DFT results

1. orthorhombic CsNO$_3$ (Pmmn, orthorhombic), +2% (100) biaxial strain: GGA-PBEsol static relative permittivity 7.3 [measured: unstrained CsNO3 (P31): static permittivity 9.4 (in the basal plane, 298 K, at 0.5 MHz)]
2. kawazulite (Te$_2$Bi$_2$Se): r2SCAN+D3(BJ) min. optical phonon freq. at Γ (imag. as negative) 37.35 cm-1
3. Ru2IrSi3 (P4/mmm): PET-OMat-S (machine-learned potential) formation energy -0.50 eV/atom
4. orthorhombic Nb (Fddd, orthorhombic), -0.75% (010) biaxial strain: r²SCAN density of electronic states g(E) within roughly 0.2 eV on either side of the Fermi level 1.059 states/eV per atom, mean carrier speed at the Fermi energy 5.828 10⁵ m/s, ΔE vs. the undeformed cell 1.351 meV per atom, mean in-plane stress σ$_∥$ (positive = tensile) -1.562 GPa